First-principles data

Formula  Symmetry  System  Method  Remark  Isotropic ⁶¹Ni hyperfine coupling a [MHz]
tetragonal HfSiO₄  I4₁/amd  nickel substituting for hafnium (NiHf), charge -1, spin 3/2, about Cs symmetry, nucleus: Ni with 6 O at 1.99 to 2.13 Å, part of the defect and with the most spin  HSE06  transition-metal guests' couplings missed their lab check; much of the isotropic part may be the PAW potential's error; the orbital term is left out, and may be large  73.2
α-Al₂O₃  -  nickel substituting for aluminum (NiAl), charge -1, spin 1, about C3 symmetry, nucleus: Ni with 6 O at 1.98 to 2.07 Å, part of the defect and with the most spin  r2SCAN on HSE06 geometries  transition-metal guests' couplings missed their lab check; much of the isotropic part may be the PAW potential's error; the orbital term is left out, and may be large  64.6